{"compound": "CHCCHCCH on the (0001) surface of ruthenium", "method": "rev-vdW-DF2", "q_Bader(ads) [e]": -1.06, "adsorption-induced work function change at a coverage of one adsorbate per 1.02 nm² [eV]": -0.74, "highest harmonic vibrational frequency of the adsorbate [cm^-1]": 3044}
{"compound": "Mo(CO)₃ on the (110) surface of molybdenum", "method": "rev-vdW-DF2", "q_Bader(ads) [e]": -2.53, "adsorption-induced work function change at a coverage of one adsorbate per 1.12 nm² [eV]": 0.06, "highest harmonic vibrational frequency of the adsorbate [cm^-1]": 1316}